Calculated properties

r²SCAN gives a Ga atom (bonded to 4 O; to 5 O without the defect; 2.27 Å from the defect) at an O vacancy holding one H (charge -1; as H on metal; the missing O was bonded to 1 In, 2 Ga and 1 Zn; nearest metals Zn at 1.6 Å, In at 2.0 Å, Ga at 2.3 Å, In at 3.2 Å and Ga at 3.4 Å) in amorphous InGaZnO4 of low density (5.24 g/cm³) (remark: such values missed their lab check; a learned potential made the glass; it may ionize in a larger cell; metals trap two of the electrons, and in HSE06 such forms are almost never as stable as charge +1; the sign means little, as η is near 1) a gallium-71 quadrupolar coupling C_Q of 11.9 MHz and a quadrupolar asymmetry of 1.
r²SCAN predicts that a Ga atom (bonded to 4 O and 1 H; to 5 O without the defect; 1.85 Å from the defect) at an O vacancy holding one H (charge -1; as H on metal; the missing O was bonded to 1 In, 1 Ga and 2 Zn; nearest metals Zn at 1.6 Å, In at 1.6 Å, Zn at 2.1 Å, Zn at 2.4 Å and Ga at 2.9 Å) in amorphous In-Ga-Zn oxide (In:Ga:Zn = 1:1:4) (remark: such values missed their lab check; a learned potential made the glass; it may ionize in a larger cell; metals trap two of the electrons, and in HSE06 such forms are almost never as stable as charge +1) has a gallium-71 quadrupolar coupling C_Q of -18.2 MHz and a quadrupolar asymmetry of 0.33.
LAK on r2SCAN geometries predicts that a Ga atom (bonded to 4 O at 1.80 to 1.87 Å) in amorphous In-Ga-O with In:Ga = 1:2 (defect-free, quenched sample 2) (remark: such values missed their lab check; a learned potential made the glass) has a gallium-71 quadrupolar coupling C_Q of -12.1 MHz.
r²SCAN gives a Ga atom (bonded to 4 O; 2.51 Å from the defect) at interstitial H (charge +1; as a hydroxyl; nearest metals Ga at 2.5 Å, In at 2.6 Å, In at 2.6 Å, Zn at 2.8 Å and In at 2.9 Å) in amorphous oxide with a metal composition of In:Ga:Zn = 2:1:1 (remark: such values missed their lab check; a learned potential made the glass; the sign means little, as η is near 1) a gallium-71 quadrupolar coupling C_Q of -18.1 MHz and a quadrupolar asymmetry of 0.98.
LAK on r2SCAN geometries predicts that a Ga atom (bonded to 4 O; 3.91 Å from the defect) at interstitial H (charge -1; as H on metal; nearest metals Ga at 1.6 Å, Ga at 2.1 Å, Ga at 2.9 Å, Zn at 3.1 Å and Zn at 3.2 Å) in amorphous Ga-Zn-O with Ga:Zn = 2:1 (remark: such values missed their lab check; a learned potential made the glass; usually not the lowest form at this charge; includes a lasting rearrangement of the glass; the sign means little, as η is near 1) has a gallium-71 quadrupolar coupling C_Q of 9.2 MHz.
r²SCAN predicts that a Ga atom (bonded to 4 O; to 5 O without the defect; 3.66 Å from the defect) at an O vacancy (charge 0; the missing O was bonded to 1 In and 3 Ga; nearest metals Ga at 1.3 Å, In at 2.2 Å, Ga at 2.4 Å, Ga at 3.0 Å and In at 3.5 Å) in amorphous In-Ga-O with In:Ga = 1:5 (remark: such values missed their lab check; a learned potential made the glass) has a gallium-71 quadrupolar coupling C_Q of -25.9 MHz and a quadrupolar asymmetry of 0.42.
HSE06 on r2SCAN geometries gives a Ga atom (bonded to 4 O; 3.79 Å from the defect) at interstitial H (charge -1; as a hydroxyl; nearest metals Ga at 2.0 Å, Ga at 2.5 Å, Ga at 2.5 Å, Ga at 3.1 Å and Ga at 3.7 Å) in a-Ga₂O₃ (remark: such values missed their lab check; a learned potential made the glass; metals trap two of the electrons, and in HSE06 such forms are almost never as stable as charge +1) a gallium-71 quadrupolar coupling C_Q of -17.7 MHz.
HSE06 on r2SCAN geometries gives a Ga atom (bonded to 4 O at 1.79 to 1.93 Å) in amorphous In-Ga-O with In:Ga = 1:1 (defect-free, quenched sample 2) (remark: such values missed their lab check; a learned potential made the glass) a gallium-71 quadrupolar coupling C_Q of 22.8 MHz.
HSE06 on r2SCAN geometries predicts that a Ga atom (bonded to 4 O; 3.59 Å from the defect) at an O vacancy holding one H (charge +1; as H on metal; the missing O was bonded to 1 Ga and 3 Zn; nearest metals Ga at 1.7 Å, Zn at 2.1 Å, Zn at 2.4 Å, Zn at 2.8 Å and Zn at 3.3 Å) in amorphous In-Ga-Zn oxide (In:Ga:Zn = 1:3:6) (remark: such values missed their lab check; a learned potential made the glass) has a gallium-71 quadrupolar coupling C_Q of -15.0 MHz.
r²SCAN predicts that a Ga atom (bonded to 4 O; 3.34 Å from the defect) at an O vacancy (charge 0; the missing O was bonded to 1 In and 2 Ga; nearest metals In at 1.7 Å, Ga at 1.8 Å, Ga at 2.5 Å, Ga at 3.3 Å and In at 3.4 Å) in amorphous In-Ga-O with In:Ga = 2:1 (remark: such values missed their lab check; a learned potential made the glass; includes a lasting rearrangement of the glass) has a gallium-71 quadrupolar coupling C_Q of 7.7 MHz and a quadrupolar asymmetry of 0.84.
r²SCAN gives a Ga atom (bonded to 5 O; 3.79 Å from the defect) at an O vacancy (charge +2; the missing O was bonded to 2 In and 1 Ga; nearest metals In at 2.1 Å, Ga at 2.4 Å, In at 2.8 Å, In at 3.1 Å and In at 3.5 Å) in amorphous In-Ga-O with In:Ga = 3:1 (remark: such values missed their lab check; a learned potential made the glass; includes a lasting rearrangement of the glass) a gallium-71 quadrupolar coupling C_Q of 13.3 MHz and a quadrupolar asymmetry of 0.10.
LAK on r2SCAN geometries predicts that a Ga atom (bonded to 4 O at 1.81 to 1.93 Å) in amorphous oxide with a metal composition of In:Ga:Zn = 1:3:2 (defect-free, quenched sample 4) (remark: such values missed their lab check; a learned potential made the glass; the sign means little, as η is near 1) has a gallium-71 quadrupolar coupling C_Q of 16.7 MHz.
HSE06 on r2SCAN geometries predicts that a Ga atom (bonded to 4 O at 1.86 to 1.87 Å) in amorphous In-Ga-Zn oxide (In:Ga:Zn = 1:2:1) (defect-free, quenched sample 4) (remark: such values missed their lab check; a learned potential made the glass) has a gallium-71 quadrupolar coupling C_Q of -5.0 MHz.
HSE06 on r2SCAN geometries gives a Ga atom (bonded to 4 O; 3.49 Å from the defect) at interstitial H (charge +1; as a hydroxyl; nearest metals Ga at 2.3 Å, Ga at 2.5 Å, Ga at 2.6 Å, In at 2.7 Å and In at 3.5 Å) in amorphous In-Ga-Zn oxide (In:Ga:Zn = 2:2:1) (remark: such values missed their lab check; a learned potential made the glass; includes a lasting rearrangement of the glass) a gallium-71 quadrupolar coupling C_Q of 20.1 MHz.
r²SCAN predicts that a Ga atom (bonded to 4 O; 3.81 Å from the defect) at interstitial H (charge -1; as a hydroxyl; nearest metals Ga at 2.6 Å, Zn at 2.7 Å, Ga at 3.1 Å, Ga at 3.2 Å and Ga at 3.3 Å) in amorphous Ga-Zn oxide (Ga:Zn = 5:1) (remark: such values missed their lab check; a learned potential made the glass; metals trap two of the electrons, and in HSE06 such forms are almost never as stable as charge +1; includes a lasting rearrangement of the glass) has a gallium-71 quadrupolar coupling C_Q of 14.5 MHz and a quadrupolar asymmetry of 0.89.